Computed values

bcc Ar
functional: HSE06+D3
theoretical band gap: 10.16 eV
experiment: Ar (solid): band gap 14.2 eV (between occupied and unoccupied single-particle bands)